{"compound": "MgAg3", "space_group": "I4/mmm, #139", "system": "Cu_Mg, 1 out of 8", "method": "LDA", "DOS within ~0.4 eV of E_F [states/eV per atom]": 0.280}
{"compound": "HfSi4C5", "space_group": "I-4, #82", "system": "neutral V_C (next to 4 Si), relative to the pure elements, supercell of 40 atoms", "method": "PET-MAD-S 1.6 (machine-learned potential)", "formation energy E_f [eV]": 3.6}
{"compound": "pyrite cobalt disulfide", "method": "r2SCAN", "DOS within ~0.4 eV of E_F [states/eV per atom]": 0.338, "spin polarization near the Fermi level [%]": 87.72, "highest spin magnetic moment among all atomic sites [μB]": 0.933, "measured": "ordered moment 0.9 μB (pyrite type, for Co, neutron diffraction and NMR)"}
{"compound": "FeB-type TiSi", "space_group": "Pnma", "system": "(001) surface, 7.4 Å film", "method": "BLYP", "remark": "doubtful: it includes the strain energy of another functional's geometry", "surface energy per unit area [J m⁻²]": 1.9}
{"compound": "normal spinel magnesium gallate", "method": "PBE", "volume [Å3/atom]": 11}
{"compound": "(110) zircon-type scandium phosphate surface", "system": "d_slab = 7.1 Å", "method": "PBE", "surface energy per unit area [J m⁻²]": 0.8}
{"compound": "WMo2S6", "space_group": "Cm, #8", "system": "freestanding sheet, 1L", "method": "HSE06@PBE", "calculated minimum direct band gap [eV]": 2.241}
{"compound": "Ti2SnN3Br", "space_group": "P4/mmm", "system": "neutral N vacancy (6-fold site), 28-atom cell", "method": "revPBE", "DOS within ~0.4 eV of E_F [states/eV per atom]": 0.467}
{"compound": "NaLiTa2O6", "space_group": "R3, #146", "method": "r2SCAN", "calculated largest spacing between adjacent energy levels near the Fermi level [eV]": 3.814, "calculated gap between the highest occupied and lowest unoccupied levels [eV]": 3.814}
{"compound": "Sn3SiGe", "space_group": "Pm", "method": "PBEsol", "formation energy per atom [eV atom⁻¹]": 0.1}
{"compound": "B2O3", "space_group": "R-3c", "system": "sheet, 4 layers", "method": "r2SCAN+rVV10", "direction-averaged hole mass m_h (harmonic mean) [m0]": 1.230}
{"compound": "WMoSi4", "system": "slab cut parallel to the (100) plane, t_film ≈ 8 Å, surface ∥ parent {001}_tet, As replacing the outermost Si", "method": "r2SCAN", "DOS within ~0.2 eV of E_F [states/eV per atom]": 0.707}
{"compound": "TiAu4", "space_group": "I4/m, #87", "method": "PBE", "remark": "doubtful", "DOS within ~0.4 eV of E_F [states/eV per atom]": 0.505}
{"compound": "(11-20) Cd2Zn2S3Te surface", "space_group": "P3m1, #156", "system": "d_slab = 4.0 Å", "method": "PBEsol", "⟨d_NN⟩ [Å]": 2.337, "geometric slab thickness excluding atomic radii [Å]": 3.262, "separation of the closest pair of atoms [Å]": 2.240}
{"compound": "(110) titanium surface", "space_group": "Fm-3m, #225", "system": "d_slab = 11.5 Å", "method": "r2SCAN", "surface energy per unit area [J m⁻²]": 2.0, "measured": "Ti (phase not stated): mean surface energy 1.69 J/m² (at the melting point)"}
{"compound": "WMoS2Te2", "space_group": "P-6m2, #187", "system": "neutral S_W, supercell size: 24 atoms", "method": "rev-vdW-DF2", "calculated gap between the highest occupied and lowest unoccupied levels [eV]": 0.000}